{"compound": "OH-terminated α-cristobalite SiO2(101) with 4.9 single Si-OH groups per nm²", "system": "gain peak (mostly the antisymmetric deformation of CH3 bonded to C; the higher in wavenumber of 2 such) in the infrared difference spectrum (after less before, reacting groups only, field normal to the surface, 20 cm-1 line width) of the step O-H* + Hf(MeCp)2Me(OMe) → O-Hf(MeCp)2Me* + MeOH, lateral cell size 1.6 nm²", "method": "r2SCAN+rVV10", "remark": "not checked against measurements; the product may have lower forms", "infrared intensity gained (per cell, as that of one line of the same height) [km/mol]": 7.6}
{"compound": "pristine Si(001)(2×1)", "system": "gain peak (mostly the antisymmetric deformation of CH3 bonded to Ge) in the infrared difference spectrum (after less before, reacting groups only, field normal to the surface, 20 cm-1 line width) of the step GeH3CH3(g) → GeH2CH3* + H* (at the two atoms of one dimer (bare Si and bare Si)), lateral cell size 2.4 nm²", "method": "r2SCAN+rVV10", "remark": "not checked against measurements; the product may have lower forms", "infrared intensity gained (per cell, as that of one line of the same height) [km/mol]": 4.2}